According to ωB97M-V//ωB97X-D3(BJ), the gas-phase reaction HfCpCl3 + Si(OCH3)(OSiH3)3 → Hf(CH3O)CpCl2 + SiCl(OSiH3)3 (second reactant: a molecular model of a methoxy group; surface modeled: silica) (remark: not checked against measurements) has a free enthalpy of reaction ΔrG at 100 °C and 1 bar of 32.5 kJ/mol, a free enthalpy of reaction ΔrG at 200 °C and 1 bar of 33.4 kJ/mol, a free enthalpy of reaction ΔrG at 300 °C and 1 bar of 34.4 kJ/mol and a free enthalpy of reaction ΔrG at 400 °C and 1 bar of 35.4 kJ/mol.